crystal	case	method	remark	result
amorphous SiO2 with 4.1 OH per nm²	reaction O-H* + Ru(EtCp)2 → O-Ru(EtCp)* + EtCpH (Ru(EtCp)2 = bis(ethylcyclopentadienyl)ruthenium) at a full inhibitor layer of 2,2,6,6-tetramethyl-3,5-heptanedione (enol) (bound by Hthd + OH* → C11H19O2* + H2O; 1.4 per nm²), 1.45 nm² cell, gas at 10 Pa	transition-state theory on optB88-vdW//r2SCAN+rVV10	not checked against measurements; one patch of a glass that a learned potential made; the reference layer relaxed to a lower form; the slab has a lower form; with estimated vibrations	log10[k_des(product) (s⁻¹)] at 250 °C 7.7; log10 of the reactive sticking coefficient at 250 °C -26.7
bare TiN(100)	reaction [C4H9S]* + LaCp3 → C5H5* + [C4H9S]La(C5H5)2 (LaCp3 = tris(cyclopentadienyl)lanthanum) at a full inhibitor layer of butanethiol (bound by BuSH → C4H9S* + ½ H2; 5.6 per nm²), less one molecule per cell,, 1.78 nm² cell, gas at 10 Pa	transition-state theory on optB88-vdW//r2SCAN+rVV10	not checked against measurements; in the adsorbed product the ligand only bridges to the surface; other bonds change too; the reference layer relaxed to a lower form; the separated products may be too high; with estimated vibrations	log10[k_des(product) (s⁻¹)] at 250 °C 12.1
amorphous Al₂O₃ surface bearing 7.2 OH groups per nm²	reaction [C5H7O2]* + Mo(PhEt)2 → [C5H7O2]Mo(PhEt)* + PhEt (Mo(PhEt)2 = bis(ethylbenzene)molybdenum) at a full inhibitor layer of acetylacetone (enol) (bound by Hacac + OH* → C5H7O2* + H2O; 3.6 per nm²), less one molecule per cell,, 1.11 nm² supercell, gas pressure 10 Pa	transition-state theory on optB88-vdW//r2SCAN+rVV10	not checked against measurements; one patch of a glass that a learned potential made; the slab has a lower form; with estimated vibrations	log10[k_des(product) (s⁻¹)] at 250 °C 11.9
amorphous Si3N4 with 4.3 NH2 and 4.3 NH per nm², carrying the product of N-H* + Ru(cymene)(chd) → N-Ru(cymene)(chd·H)*	reaction Ru(cymene)(chd·H)* + H2 → Ru(chd·H)(H2)* + cymene (with the co-reactant's H-H bond parted), 1.16 nm² supercell, gas pressure 10 Pa	transition-state theory on optB88-vdW//r2SCAN+rVV10	not checked against measurements; its edge-sharing tetrahedra may be unusually reactive; one patch of a glass that a learned potential made; the reference surface relaxed to a lower form; the slab has a lower form; the surface rearranged as it relaxed; with estimated vibrations	log10[k_des(product) (s⁻¹)] at 250 °C 11.3
amorphous HfO₂ surface bearing 6.7 OH groups per nm²	reaction O-H* + Si3H8 → O-SiH(SiH3)2* + H2, 1.19 nm² supercell, gas pressure 10 Pa	transition-state theory on optB88-vdW//r2SCAN+rVV10	not checked against measurements; one patch of a glass that a learned potential made	log10[k_des(product) (s⁻¹)] at 250 °C 13.0
amorphous Ta2O5 with 4.7 OH per nm², carrying the product of O-H* + MoO2(acac)2 → O-MoO2(acac)* + Hacac	reaction MoO2(acac)* + H2 → MoHO2* + Hacac, 1.27 nm² cell, gas at 10 Pa	transition-state theory on r2SCAN+rVV10	not checked against measurements; one patch of a glass that a learned potential made; the precursor's own reaction is doubtful; the reference surface relaxed to a lower form; the slab has a lower form	log10[k_des(product) (s⁻¹)] at 250 °C 4.3; log10 of the reactive sticking coefficient at 250 °C -15.1
disordered RuO2 layer on Ru(0001), with 3.8 OH per nm² (a model of ruthenium's native oxide)	reaction Ru(EtCp)2 → C14H17Ru* + H* (by C-H scission, and then H2O leaves to the gas; Ru(EtCp)2 = bis(ethylcyclopentadienyl)ruthenium) at a full inhibitor layer of pyridine (bound by pyridine → pyridine*; 1.9 per nm²), 1.57 nm² cell, gas at 10 Pa	transition-state theory on r2SCAN+rVV10	not checked against measurements; one patch of a glass that a learned potential made; the reference layer relaxed to a lower form; with estimated vibrations	log10[k_des(product) (s⁻¹)] at 250 °C 5.8; log10 of the reactive sticking coefficient at 250 °C -7.2